First-principles data

formula & space group & case & functional & remark & result \\
\hline
tetragonal InGa$_2$TiP$_4$ & P$\bar{4}$2m, #111 & at the lattice parameters of InGa$_2$AlP$_4$ & DFT (r2SCAN) & - & total magnetic moment per atom 0.12 μB per atom \\
Ba2PbTe3 & P-3m1 & - & mBEEF & doubtful & hole effective mass m$_h$* harmonically averaged over directions 0.640 m₀ \\
tetragonal Mn$_2$GeSn & P4/mmm, #123 & - & DFT (LDA) & not the ground state; doubtful: it relaxed to a cell whose proportions differ from the given one's by over 8% & enthalpy of formation 0.18 eV atom⁻¹ \\
C6H11NSe5 & P1 & at 2 GPa & rVV10 & - & average volume per atom 11.6 Å³ per atom \\
FeMn & Pm-3m & - & revTPSS & doubtful: it includes the strain energy of another functional's geometry & enthalpy of formation 0.16 eV atom⁻¹ \\
cubic TaRuFeIn & F$\bar{4}$3m, #216 & at the lattice parameters of TaRuFeAl & r2SCAN+rVV10 & - & largest atomic spin magnetic moment 0.000 μ_B \\
cubic Ca$_2$ZnSn & Fm$\bar{3}$m, #225 & - & r2SCAN0 & - & average volume per atom 27.0 Å³ per atom \\
tetragonal Zr$_2$Ta$_3$NbN$_2$ & P4mm, #99 & - & PET-OMat-S (machine-learned potential) & without LO-TO splitting & top zone-centre optical mode 546 1/cm \\